First-principles data

When a slab model of the (0001) surface of lithium metal (ca. 10 Å thick, outermost lithium exchanged for silver) is calculated with PBEsol, the nearest-neighbor distance averaged over all atoms is 2.677 Å, the thickness t measured between outermost atomic centres is 6.571 Å and the substituent–host nearest-neighbor distance in the film is 2.677 Å. When a Ga atom occupying a Cu lattice site (site 2 of 2) in MgCuO2 (space group #11) (1 of 8 replaced) is calculated with rev-vdW-DF2, the calculated maximum bandgap in the neighbourhood of the Fermi energy is 0.599 eV and the calculated highest occupied to lowest unoccupied eigenvalue gap is 0.000 eV.